First-principles data

With r2SCAN+rVV10 with HSE06 band edges, we obtain for Cl on O's site in SrBi2O4 [C2/m] (site 4i at 0.21 0 0.85) (remark: further charges may be stable) a (+1/-1) CTL above the VBM of 3.07 eV and a (+1/-1) CTL below the CBM of 0.66 eV.